DFT results

Compound	Space group	System	Method	Remark	Volume [Å³/atom]
zirconium tin platinum sulfide (ZrSnPtS$_{6}$)	#163	-	rev-vdW-DF2	-	22.2
iron nickel arsenide (FeNiAs)	#189	moments aligned in the same direction	TM	doubtful	12.1